Computed values

## orthorhombic Na4 O8 S1 Se1 [No. 22]
MACE-MPA-0 (machine-learned potential) results
shear modulus (Hill average): 20.18 GPa
Young's modulus (Hill average): 51.51 GPa
highest zone-centre vibration of the computed cell: 1017 cm⁻¹
energy of mixing from Na2SO4 and Na2SeO4 in the Fddd structure: 6.321 meV/atom
Poisson's ratio (Hill average): 0.276
longitudinal speed of sound in a polycrystal: 4.832 km/s

## trigonal ordered Ta₀.₇₅Nb₀.₂₅S₂ [No. 164], atomically thin sheet, layer count 1
r2SCAN+D3(BJ) results
work function: 5.28 eV

## MoPtS3Se [Pm]
rVV10 results
volume: 21.1 Å³/atom

## MgCdZnO3 [Cm], (010) surface, 8.3 Å film
GGA-PBE results
remark: doubtful: it includes the strain energy of another functional's geometry
surface energy: 0.99 J/m2

## tetragonal Al5 Cu2 Ni3 [No. 123], (110) surface plane, film thickness 6.2 Å
GGA-PBE results
surface energy: 1.35 J/m2

## monoclinic Se1 Te11 [No. 5], (001) surface plane, film thickness 5.9 Å
revPBE results
calculated band gap: 0.64 eV

## orthorhombic Pt1 Ru1 [No. 31], (100) surface plane, film thickness 8.2 Å
GGA-PBEsol results
work function: 5.04 eV

## KSnAs [P63mc], (10-10) surface, 14.2 Å film
GGA-PBEsol results
surface energy: 0.62 J/m2